DFT results

Compound	Case	Theory	Remark	QTAIM atomic charge of Se in the ground state [e]	Change in Se Bader charge relative to the perfect crystal [e]
2H-tungsten diselenide	N_Se-Vac_Se complex, 2H polytype, at the measured lattice, charge -1, atom: Se with 3 W at 2.49 to 2.52 Å, 3.5 Å from the defect	r2SCAN	the ground state's spin is unsure	-0.57	-0.02